DFT (PBEsol) predicts that a vanadium atom occupying a Cu lattice site in 3R-LaCuO2 (1/8 substitution) has a substitution energy of 0.47 eV. mTASK gives PtPd3In4 [R3, #146] a density of states within about 0.4 eV of the Fermi level of 0.259 states/eV per atom. DFT (PBEsol) gives the (100) surface of LaRhNP [P4/nmm, #129] (5.8 Å thin film) a work function of 3.13 eV. DFT (PBEsol) predicts that a Bi atom occupying a Ge lattice site (site 2 of 3) in Ca2Pt3PdGe4 [C222, #21] (1/12 substitution) has a density of states within about 0.4 eV of the Fermi level of 0.484 states/eV per atom.